{"compound": "MoGeSi(100) surface", "space_group": "I4mm", "system": "9.8 Å thin film", "method": "WC", "remark": "doubtful: it includes the strain energy of another functional's geometry", "surface energy per unit area [J/m²]": 2.47}
{"compound": "zeta-Fe2N-type W₂C(001) surface", "system": "5.2 Å thin film", "method": "DFT-PBEsol", "electron work function [eV]": 4.12, "experiment": "W2C (phase not stated): work function = 4.58 eV (thermionic emission)"}
{"compound": "WGeSi(001) surface", "space_group": "C2/m", "system": "18.3 Å thin film", "method": "DFT-PBEsol", "D(E) averaged from about 0.2 eV below to about 0.2 eV above EF [states/eV per atom]": 0.376}
{"compound": "Ti₄SSe₇", "space_group": "Pm", "system": "P_Se defect (site 7 of 7), on 1 of 28 sublattice sites", "method": "PBE+D3(BJ)", "energy of substitution [eV]": 1.07}
{"compound": "Zr2AlN", "space_group": "P63/mmc", "system": "C substituting for N, 1 in 8", "method": "DFT-PBE", "energy of substitution [eV]": 1.39}
{"compound": "Ti₄CN(100) surface", "space_group": "I4̄m2", "system": "6.2 Å thin film", "method": "DFT (LDA)", "electron work function [eV]": 3.61}
{"compound": "TiVC2", "space_group": "P4/mmm", "system": "(110) surface, 12.6 Å film", "method": "DFT (r2SCAN)", "D(E) averaged from about 0.2 eV below to about 0.2 eV above EF [states/eV per atom]": 0.362}
{"compound": "YScN₂(110) surface", "space_group": "P4/mmm", "system": "7.1 Å thin film", "method": "DFT-PBE", "surface energy per unit area [J/m²]": 0.96}
{"compound": "thortveitite-type Cd₂V₂O₇(110) surface", "system": "16.3 Å thin film", "method": "rSCAN", "VBM depth below vacuum [eV]": 7.51}
{"compound": "AlN", "system": "(101̄0)-oriented slab, thickness ≈ 14 Å", "method": "DFT-PBE", "calculated Eg [eV]": 2.68}
{"compound": "orthorhombic Cu₂GeSe₃", "space_group": "Imm2", "method": "DFT-PBEsol", "unit-cell parameter a [angstrom]": 3.971, "cell length b [angstrom]": 11.65, "cell length c [angstrom]": 5.475, "density ρ [g/cm³]": 5.727, "average nearest-neighbor distance ⟨dNN⟩ [angstrom]": 2.370, "closest atom–atom distance [angstrom]": 2.362, "experiment": "a = 5.55 Å (on the paper's own axes), density = 5.65 g/cm³"}
{"compound": "Na3ICl2", "space_group": "C2/c", "method": "HSE06@PBE", "calculated Eg [eV]": 4.88}